compound  symmetry  system  theory  remark  result
diffusion of Mg along the coincidence interface between Rh(111) and Ti-terminated TiN(111)  -  coincidence-site match of 16:13 surface cells, θ = 13.9°, TiN strain -0.4%, -0.4%  DFT-PBEsol  the same calculation in r2SCAN missed its lab check; an idealized interface  energy penalty for substitutional occupancy by Mg relative to its most stable state there 0.00 eV
Ru(0001), with a quarter layer of O in hcp hollows (2×2)  -  O atom (bonded to S, and to Ru of the surface) of intact adsorbed SOCl2, coverage 0.99 per nm²  RPBE ΔSCF on r2SCAN+rVV10 geometries  at best metastable, as a reacted form is lower  binding energy of the O 1s photoemission line (zero at the Fermi level, calibrated using one measured line) 531.71 eV
hafnon (hafnium(IV) silicate)  -  Re_Hf  DD-RSH-CAM  the carriers may be the host's own; a charge may not be stable  lowest stable charge state -3 e
clean Cu₂O(111)  -  reaction Cu* + HCl(g) + 2 PMe3(g) → Cu vacancy holding 1 H + CuCl(PMe3)2(g) at a top Cu atom (originally bonded to 1 O), in-plane supercell area: 1.24 nm2  RPBE//r2SCAN+rVV10  not checked against measurements; its electronic state is in doubt  total reaction energy per atom removed -1.78 eV
La-substituted Pbca ZrO₂ (antipolar orthorhombic), La/(all cations) = 12.5%, compensating O vacancy site fraction = 3.12%  -  polar-phase (111) in-plane lattice, ε∥ = +2%, this phase in its lowest-energy epitaxial orientation, single quasirandom Zr₂₈La₄O₆₂ supercell  r2SCAN+rVV10  -  average Bader charge of La 2.16 e; average Bader charge of Zr 2.68 e; average Bader charge of O -1.35 e
non-crystalline In-Zn oxide of metal composition In:Zn = 5:1  -  Zn atom (bonded to 4 O; 3.24 Å from the defect) at interstitial H (charge +1; as a hydroxyl; nearest metals In at 2.5 Å, In at 2.6 Å, In at 2.7 Å, In at 2.8 Å and In at 3.2 Å)  LAK on r2SCAN geometries  such values missed their lab check; a learned potential made the glass  C_Q(⁶⁷Zn) -13.8 MHz
hexagonal La2O3  P-3m1  Co on La's site  DD-RSH-CAM  this method missed its lab check on levels  300 K emission peak width (FWHM) for capture of a CBM electron by the 0 charge state 0.82 eV
intermediate in the insertion RuCl₂(CO)₃(g) + SiF₂(g) → Ru(SiClF₂)Cl(CO)₃(g)  -  on the singlet surface, new bonds made with the old ones still present  PBE0-D3(BJ)//ωB97X-D3(BJ)  not checked against measurements  H_rel (298 K, separated reactants as zero) -229.8 kJ/mol